First-principles data

Calculations on the dissociation of adsorbed SiHCl into adsorbed SiCl and H on Mo(111) with harmonic transition-state theory on r²SCAN+rVV10//rev-vdW-DF2 (remark: the same calculation in rev-vdW-DF2 missed its lab check on barriers; only an estimate, as no saddle converged; a reactant or product has no intact minimum) yield a log10 k_b (s⁻¹ per site, unit coverages) at 300 °C of 3.0.